First-principles data

Q: What does r²SCAN+U give for TaV₂O₆ [P4₁]?
A: The max. atomic moment is 1.44 μ_B, the μ0M is 0.37 T and the E(lowest non-FM order) − E(FM) is 6 meV per magnetic atom.

Task: estimate the r2SCAN result for the (21-30) surface of hexagonal ReB2 [P63/mmc].
Answer: work function 4.84 eV

Q: What does r2SCAN give for Y₂Sc₂Te₂Se₃S₂ [P-1]?
A: The calculated density is 4.76 g/cm³ and the E_coh per atom is 4.93 eV/atom.

Q: What does phonons alone in r²SCAN, at 300 K give for calcium [Im-3m]?
A: The conduction-electron mean free path at 300 K calculated with r2SCAN plus any correction for spin-orbit interaction is 15.7 nm and the phonon contribution to the electrical resistivity at 300 K at the r2SCAN level, with any spin-orbit coupling (SOC) correction included is 9.06 μΩ·cm.